Computed values

Calculations on a nitrogen dopant on a sulfur site (NS) (next to 1 Hf and 2 Sn) in Hf2NbS8Sn in P2/m, No. 10 (on 1 of 16 sublattice sites) with HSE06+D3(BJ) yield an electronic DOS in a window of about ±0.4 eV centered on the Fermi energy of 0.135 states/eV per atom.
With DFT (PBEsol), we obtain for a neutral platinum vacancy (VPt) (site 1 of 5) in La2PPt8 in Cm, No. 8 (33-atom supercell) an electronic DOS in a window of about ±0.4 eV centered on the Fermi energy of 0.462 states/eV per atom.